First-principles data

crystal; system; method; remark; result
gas-phase DEA reaction ScCl₂Br + e⁻ → ScCl₂ + Br⁻; -; r2SCAN-D4//ωB97X-D3(BJ); not checked against measurements; E_th (thermochemical, 0 K) 1.31 eV
one W atom on free-standing monolayer 1H-WSe2 with one W vacancy; where it lands from above, in a periodic sheet of 80 atoms; r2SCAN+rVV10; -; "highest occupied eigenvalue aligned to the electrostatic vacuum potential on the atom's side -5.34 eV; ε_LUMO relative to E_vac on the atom's side -3.64 eV"